First-principles data

MgNb₃ (Fm-3m) by r2SCAN meta-GGA (remark: doubtful: it includes the strain energy of another functional's geometry) => energy per atom referenced to the Pm-3n structure 17.61 meV atom⁻¹